DFT results

With PBEsol on HSE06 geometries, we obtain for O on As's site next to a vacancy of Ga in zinc-blende GaAs (F-43m) (charge -1, spin 1/2, about Cs symmetry, nucleus: As with 4 Ga at 2.45 to 2.50 Å, 4.17 Å from the atom with the most spin, mean of 2 alike) (remark: the isotropic part lacks core polarization; in a test radical the isotropic part was over 25% off the all-electron value) a ⁷⁵As isotropic hyperfine coupling constant a_iso of 15.9 MHz and a ⁷⁵As anisotropic hyperfine constant b (A∥ = a + 2b) of 14.2 MHz.
With DD-PBE0 on HSE06 geometries, we obtain for As on Al's site in wurtzite AlN (P63mc) (charge +1, spin 1/2, about Cs symmetry, nucleus: As with 4 N at 1.92 to 2.04 Å, part of the defect, 2.04 Å from the atom with the most spin) (remark: this charge is never the stable one; the isotropic part lacks core polarization) a ⁷⁵As isotropic hyperfine coupling constant a_iso of 5552 MHz and a ⁷⁵As anisotropic hyperfine constant b (A∥ = a + 2b) of 18.5 MHz.
Calculations on a complex of As at a substitutional site and Pt at a substitutional site in elemental silicon (charge -1, spin 1, about C3v symmetry, nucleus: As with 3 Si at 2.37 Å and 1 Pt at 2.42 Å, part of the defect, 2.42 Å from the atom with the most spin) with DD-PBE0 on HSE06 geometries (remark: the ground state is unsure; sensitive to the k-mesh; the isotropic part lacks core polarization) yield a ⁷⁵As isotropic hyperfine coupling constant a_iso of -37.6 MHz and a ⁷⁵As anisotropic hyperfine constant b (A∥ = a + 2b) of -1.05 MHz.
Calculations on a complex of an As dopant on a Si site and an O interstitial in 4H-carborundum (4H polytype, charge 0, spin 1/2, on the quasi-cubic site of Si, about C1 symmetry, nucleus: As with 4 C at 1.89 to 1.92 Å, part of the defect, 3.66 Å from the atom with the most spin) with HSE06 (remark: this charge is never the stable one; probably depends on the cell's size; rough, as it's sensitive to the k-mesh; the isotropic part lacks core polarization; in a test radical the isotropic part was over 25% off the all-electron value) yield a ⁷⁵As isotropic hyperfine coupling constant a_iso of 101 MHz and a ⁷⁵As anisotropic hyperfine constant b (A∥ = a + 2b) of 1.47 MHz.
Calculations on an As dopant on an O site in α-aluminum(III) oxide (No. 167) (charge 0, spin 1/2, about C2 symmetry, nucleus: As with 4 Al at 2.15 to 2.28 Å, part of the defect and with the most spin) with DD-PBE0 on HSE06 geometries (remark: the isotropic part lacks core polarization) yield a ⁷⁵As isotropic hyperfine coupling constant a_iso of -2.68 MHz and a ⁷⁵As anisotropic hyperfine constant b (A∥ = a + 2b) of 266 MHz.
With r2SCAN on HSE06 geometries, we obtain for a complex of an As dopant on a Si site and a F interstitial in quartz (silicon(IV) oxide) (No. 154) (charge -1, spin 1/2, about C1 symmetry, nucleus: As with 4 O at 1.77 to 1.86 Å and 1 F at 1.84 Å, part of the defect and with the most spin) (remark: this charge is never the stable one; the isotropic part lacks core polarization; in a test radical the isotropic part was over 25% off the all-electron value) a ⁷⁵As isotropic hyperfine coupling constant a_iso of 4658 MHz and a ⁷⁵As anisotropic hyperfine constant b (A∥ = a + 2b) of 93.7 MHz.
Calculations on an As dopant on a Ga site in gallium mononitride (charge +1, spin 1/2, about C3v symmetry, nucleus: As with 4 N at 1.91 to 2.16 Å, part of the defect, 2.16 Å from the atom with the most spin) with r2SCAN on HSE06 geometries (remark: this charge is never the stable one; the isotropic part lacks core polarization; in a test radical the isotropic part was over 25% off the all-electron value) yield a ⁷⁵As isotropic hyperfine coupling constant a_iso of 4157 MHz and a ⁷⁵As anisotropic hyperfine constant b (A∥ = a + 2b) of 15.7 MHz.
With DD-PBE0 on HSE06 geometries, we obtain for an As dopant on a Zn site in zinc monoxide (charge +2, spin 1/2, about C3v symmetry, nucleus: As with 4 O at 1.79 to 1.86 Å, part of the defect and with the most spin) (remark: this charge is never the stable one; the isotropic part lacks core polarization) a ⁷⁵As isotropic hyperfine coupling constant a_iso of 4834 MHz and a ⁷⁵As anisotropic hyperfine constant b (A∥ = a + 2b) of 23.2 MHz.
With r2SCAN on HSE06 geometries, we obtain for an As dopant on a Zr site in baddeleyite (zirconium(IV) oxide) (charge 0, spin 1/2, about C1 symmetry, nucleus: As with 4 O at 1.78 to 2.15 Å, part of the defect and with the most spin) (remark: this charge is never the stable one; the isotropic part lacks core polarization; in a test radical the isotropic part was over 25% off the all-electron value) a ⁷⁵As isotropic hyperfine coupling constant a_iso of 4406 MHz and a ⁷⁵As anisotropic hyperfine constant b (A∥ = a + 2b) of 89.1 MHz.